First-principles data

Q: What does rev-vdW-DF2 give for the reaction chd* → cyclo[CH2CHCHCHCHCH]* + H* on Mo(110) precovered with 2.3 acac per nm² (1.75 nm² cell, acac: acetylacetonate, chd: 1,3-cyclohexadiene) (remark: this method missed its lab check on clean surfaces' barriers; the layer has a lower arrangement that the search missed; any barrier to entering the layer is left out)?
A: The energy of the transition state relative to the gas-phase reactant is -1.27 eV.

Q: What does RPBE//rev-vdW-DF2 give for the reaction Ir(cod)(Cp)* → Ir(Cp)* + cod* on Ir(211) precovered with 1.6 (Cp) per nm² (1.82 nm² cell, cod: 1,5-cyclooctadiene) (remark: the barrier may be far too high, as the path may not begin at the reactant's lowest pose; the path may rise further; any barrier to entering the layer is left out; only an estimate, as no saddle converged)?
A: The energy of the transition state relative to the gas-phase reactant is 2.08 eV.

Q: What does r²SCAN+rVV10//rev-vdW-DF2 give for the reaction Al(CH3)2Cl* → Al(CH3)2* + Cl* on Al-terminated θ-CuAl2(001) precovered with 2.2 hfac per nm² (1.83 nm² cell, hfac: hexafluoroacetylacetonate) (remark: the same calculation in rev-vdW-DF2 missed its lab check on clean surfaces' barriers; the layer has a lower arrangement that the search missed; the surface itself rearranges; counts from the reactant's rearranged layer; the top may be too high, as its layer is in a higher form than the reactant's; the search may have missed a lower arrangement of the layer; any barrier to entering the layer is left out)?
A: The energy of the transition state relative to the gas-phase reactant is -0.73 eV.

Q: What does optB88-vdW//rev-vdW-DF2 give for Ti(CH3)Cl3(ads) → Ti(CH3)Cl2(ads) + Cl(ads) on Al3Ti(110) (Al termination, H precoverage 17.1 nm⁻²) (1.4 nm² of surface per periodic cell) (remark: the same calculation in rev-vdW-DF2 missed its lab check on clean surfaces' barriers; the search may have missed a lower arrangement of the layer; any barrier to entering the layer is left out)?
A: The energy of the transition state relative to the gas-phase reactant is -1.04 eV.